DFT results

monoclinic zirconium dioxide (P21/c), Ru substituting for Zr, charge -3, spin 1/2, about C1 symmetry, nucleus: Ru with 4 O at 1.98 to 2.13 Å and 2 Zr at 2.68 to 2.79 Å, part of the defect and with the most spin by HSE06 (remark: not checked against measurements; this charge is never the stable one) -> ¹⁰¹Ru quadrupole coupling constant CQ 128 MHz, EFG asymmetry parameter η 0.50
rutile TiO2 (P42/mnm), Ru on Ti's site, charge +1, spin 3/2, about D2h symmetry, nucleus: Ru with 6 O at 1.92 to 1.96 Å, part of the defect and with the most spin by HSE06 (remark: not checked against measurements) -> ¹⁰¹Ru quadrupole coupling constant CQ -28.6 MHz, EFG asymmetry parameter η 0.22